DFT results

Crystal, Symmetry, Case, Theory, Remark, Result
monoclinic HfO2, #14, "pair made of the Hf vacancy and interstitial H, charge -1, at a 3-fold site of O, C1 symmetry, local vibrational mode: the highest of 3, mainly a stretch of O-H", r²SCAN, the structure may be metastable in r2SCAN; the structure changed as it relaxed, harmonic frequency shift on replacing the defect's hydrogen with deuterium -985.7 cm⁻¹; harmonic H/D frequency ratio with the defect's H replaced by D 1.373; Δω_harm (¹⁶O → ¹⁸O at an O site 0.97 Å from the defect H) -11.9 cm⁻¹
diamond cubic Si, -, "pair made of a substitutional Ge impurity and interstitial O, charge 0, C1 but nearly Cs symmetry, local vibrational mode: the highest of 2, an asymmetric Si-O-Si stretch", r²SCAN, -, harmonic wavenumber shift Δν on substituting ¹⁸O for ¹⁶O at the defect's oxygen site -52.8 cm⁻¹
alpha-Al2O3, #167, "pair made of Zr on the Al site and interstitial H, charge 0, C3 symmetry, local vibrational mode: the 2nd highest of 2, 2-fold degenerate", r²SCAN, -, harmonic frequency shift on replacing the defect's hydrogen with deuterium -317.0 cm⁻¹; harmonic H/D frequency ratio with the defect's H replaced by D 1.356
4H-SiC, -, "pair made of Mg on the Si site and interstitial H, 4H polytype, charge 0, C1 but nearly Cs symmetry, local vibrational mode: the highest of 3, mainly a stretch of C-H", r²SCAN, "a nearby empty level may soften the modes too much; rough, as the stretch pulls hard on its neighbours", harmonic frequency shift on replacing the defect's hydrogen with deuterium -863.7 cm⁻¹; harmonic H/D frequency ratio with the defect's H replaced by D 1.370; harmonic wavenumber shift on replacing ¹²C with ¹³C at a neighboring site 1.08 Å from the defect H atom -7.7 cm⁻¹